First-principles data

[r2SCAN+rVV10] C2H4ONF [P-1]: conduction-band effective mass at 12° from [1−1−1] = 1.0 m₀, conduction-band effective mass at 21° from [110] = 1.6 m₀, conduction-band effective mass at 15° from [01−1] = 2.9 m₀